Simulation summary

Ti8Ga4CN3 [P-3m1] by DFT (r2SCAN) -> K_0 166 GPa
Hf2C [P-3m1] by DFT (LDA) -> K_0 147 GPa